Q: What does DFT (PBE) give for MgPbSSe [No. 160] (-0.8% equibiaxial strain in (11-20))?
A: The hole mass (harmonic mean over directions) is 0.293 m_e, the energy relative to the unstrained cell is 1.012 meV/atom and the mean in-plane stress, positive in tension is -0.828 GPa.

Task: estimate the PBE+D4 result for Al3P2As [P3m1].
Answer: hole mass (harmonic mean over directions) 0.378 m_e

Q: What does r2SCAN+D3(BJ) give for demicheleite-(Br) (bismuth sulfobromide) (+1.2% axial strain in the [010] direction)?
A: The hole mass (harmonic mean over directions) is 1.115 m_e, the energy relative to the unstrained cell is 0.602 meV/atom and the uniaxial stress, positive in tension is 0.604 GPa.

Q: What does revPBE give for In<sub>3</sub>ScO<sub>6</sub> [No. 146] (keeping the In<sub>3</sub>GaO<sub>6</sub> lattice) (remark: doubtful)?
A: The hole mass (harmonic mean over directions) is 2.018 m_e.

Q: What does r2SCAN+D3(BJ) give for RuO4 [C2/c] (at 8 GPa)?
A: The hole mass (harmonic mean over directions) is 1.431 m_e.

Task: estimate the DFT (PBE) result for Al<sub>2</sub>SbAs [No. 31] (remark: doubtful).
Answer: hole mass (harmonic mean over directions) 0.340 m_e

Q: What does rSCAN give for Ga<sub>2</sub>Al<sub>2</sub>AsP<sub>3</sub> [No. 42] (+1% axial strain in the [010] direction)?
A: The hole mass (harmonic mean over directions) is 0.264 m_e.

Q: What does DFT (PBE) give for Ta<sub>3</sub>NbO<sub>10</sub> [No. 6] (at 10 GPa)?
A: The hole mass (harmonic mean over directions) is 1.827 m_e.